According to optB88-vdW//rev-vdW-DF2, the reaction Ti(CH3NCH2)(N(CH3)2)* → Ti(N(CH3)2)* + CH3NCH2* on Al-terminated Al3Ti(110) (remark: the same calculation in rev-vdW-DF2 missed its lab check; the program warned about an electronic state) has a reaction barrier measured from the adsorbed reactant of 1.57 eV.